| Crystal | Space group | System | Method | Result |
|---|---|---|---|---|
| tetragonal lanthanum dicarbide | - | (110) face, 11.2 Å thick | r2SCAN | surface energy 0.67 J m⁻² |
| zirconium titanium nitride (ZrTi$_{2}$N$_{3}$) | #10 | - | PBEsol | lattice parameter a 5.316 Å; unit-cell edge length b 3.070 Å; c lattice constant 7.514 Å |
| Pt$_{6}$Li$_{3}$Pd intermetallic | #6 | - | LAK | calculated band-gap energy 0.00 eV |
| Pt$_{2}$Ni intermetallic | #164 | (0001) face, 19.4 Å thick | WC | D(E) averaged from about 0.2 eV below to about 0.2 eV above E$_{F}$ 1.497 states/eV per atom; spin polarisation near the Fermi level -53.91 %; max. atomic spin moment m$_{s}$ 0.918 μ_B |